orthorhombic PdSe2 was studied in Meep, on r²SCAN with the gap of HSE06, where its wire-grid polarizer extinction ratio at 248 nm equals 27.1 dB and its wire-grid transmittance T at λ = 248 nm equals 45 %.

Within Meep, on r²SCAN with the gap of HSE06, Ca2BaSbN in P6_3/mmc, #194 is found to have a wire-grid polarizer extinction ratio at 248 nm of 31.5 dB and a wire-grid transmittance T at λ = 248 nm of 45 %.

Within Meep, on r²SCAN with the gap of HSE06, TiSrN2 in P4/nmm, #129 is found to have a wire-grid polarizer extinction ratio at 248 nm of 30.8 dB and a wire-grid transmittance T at λ = 248 nm of 46 %.

Within Meep, on r²SCAN with the gap of HSE06, NbKS2 in P6_3/mmc, #194 is found to have a wire-grid polarizer extinction ratio at 248 nm of 42.1 dB and a wire-grid transmittance T at λ = 248 nm of 38 %.

Within Meep, on PBEsol, Nb5Ta2BaO9 in P4/mmm, #123 (gap: HSE06, wavelength: 248, period: 100, width: 30, height: 150) is found to have a wire-grid polarizer extinction ratio at 248 nm of 29.5 dB and a wire-grid transmittance T at λ = 248 nm of 45 %.

V2HgO6 in Pbcn, #60 was studied in Meep, on r²SCAN+U with the gap of HSE06, where its wire-grid polarizer extinction ratio at 248 nm equals 41.8 dB and its wire-grid transmittance T at λ = 248 nm equals 42 %.

Al2Hg5Te8 in I-4m2, #119 was studied in Meep, on r²SCAN with the gap of HSE06, where its wire-grid polarizer extinction ratio at 248 nm equals 36.2 dB and its wire-grid transmittance T at λ = 248 nm equals 44 %.

Within Meep, on r²SCAN, Al2Ru3Mg3B16 in P-62m, #189 is found to have a wire-grid polarizer extinction ratio at 248 nm of 36.5 dB and a wire-grid transmittance T at λ = 248 nm of 44 %.

Within Meep, on r²SCAN, Rh3Bi3O11 in P-3m1, #164 is found to have a wire-grid polarizer extinction ratio at 248 nm of 40.6 dB and a wire-grid transmittance T at λ = 248 nm of 42 %.

Mg8Ru5Os3B32 in Pm was studied in Meep, on r²SCAN, where its wire-grid polarizer extinction ratio at 248 nm equals 38.8 dB and its wire-grid transmittance T at λ = 248 nm equals 42 %.

Ti3Mn5Ge2O20 in P2/m, #10 was studied in Meep, on r²SCAN+U with the gap of HSE06, where its wire-grid polarizer extinction ratio at 248 nm equals 49.7 dB and its wire-grid transmittance T at λ = 248 nm equals 39 %.

Within Meep, on r²SCAN, Ta4TiN6 in P6_322, #182 is found to have a wire-grid polarizer extinction ratio at 248 nm of 60.1 dB and a wire-grid transmittance T at λ = 248 nm of 41 %.